First-principles data

Formula	Space group	System	Theory	Remark	Result
InGa2B2As5	Cm	-	r2SCAN+D4	-	theoretical HOMO-LUMO gap 0.000 eV
ordered Cd0.2Hg0.8S0.2Se0.8	F222	Ga_Hg defect (next to 4 Se), 1 in 12	DFT-HSE06	-	theoretical HOMO-LUMO gap 0.000 eV
InSiTe3	P-31m	Ru_Te defect, 16.7% Ru	MS0	-	theoretical HOMO-LUMO gap 0.000 eV
AgC4N3	Ima2	Pd_Ag defect, 1 in 4	HSE06+D3(BJ)	-	theoretical HOMO-LUMO gap 2.401 eV; total magnetic moment per cell 1 μB; maximum site-projected spin moment 0.755 μB
stannite Cu2CdSnS4	-	Nb_Cd defect, 1 in 4	DFT-HSE06	-	theoretical HOMO-LUMO gap 0.000 eV
In6NPAs4	C2	-	DFT-PBEsol	-	theoretical HOMO-LUMO gap 0.000 eV
Mn3WO6	R-3	Ta_W defect (site 1 of 2), 1 in 4	M05-2X	not the ground state	theoretical HOMO-LUMO gap 0.000 eV; total magnetic moment per cell 59 μB; maximum site-projected spin moment 4.539 μB
Li3TaO4	P2/c	Pt substituting for Li (site 3 of 3), 1 in 12	SCAN+rVV10	-	theoretical HOMO-LUMO gap 1.215 eV
Ag2HgSnSTe3	Cm	Pb substituting for Sn, 1 in 4	HSE03	-	theoretical HOMO-LUMO gap 0.118 eV
delafossite CuGaO2	-	Pd_Cu defect, 25% Pd	PBE0	-	theoretical HOMO-LUMO gap 1.543 eV; total magnetic moment per cell 1 μB; maximum site-projected spin moment 0.465 μB
YPt2B	P3_212	Ir_Pt defect, 1 in 18	DFT-HSE06	-	theoretical HOMO-LUMO gap 0.000 eV
Sb4Te3	R-3m	Se_Te defect (3-fold site), 16.7% Se	DFT-HSE06	-	theoretical HOMO-LUMO gap 0.178 eV